Calculated properties

Crystal; Case; Theory; Remark; Log10 of the forward rate constant in s⁻¹ (200 °C, per site at unit coverages); Log10 of the forward rate constant in s⁻¹ (300 °C, per site at unit coverages); Log10 of the forward rate constant in s⁻¹ (400 °C, per site at unit coverages); Log10 of the backward rate constant in s⁻¹ (300 °C, per site at unit coverages)
reaction Ni(tmeda)Cl2* + SiH3* → Ni(tmeda)Cl* + SiH3Cl* on Si-terminated NiSi2(111); tmeda: tetramethylethylenediamine; harmonic transition-state theory on optB88-vdW//rev-vdW-DF2; "the same calculation in rev-vdW-DF2 missed its lab check on barriers; the path may rise further; only an estimate, as no saddle converged; further bonds break past the saddle"; 1.4; 3.2; 4.4; -3.7
reaction Ru(EtCp)* + O* → Ru* + cyclo[C(CH2CH3)(O)CHCHCHCH]* on Ru(10-15); -; harmonic transition-state theory on rev-vdW-DF2; "this method missed its lab check on barriers; the saddle is only one stage's, and another may be higher; the barrier may be far too high, as the path may not begin at the reactant's lowest pose; DFT didn't follow the whole path"; -15.7; -10.7; -7.2; 5.7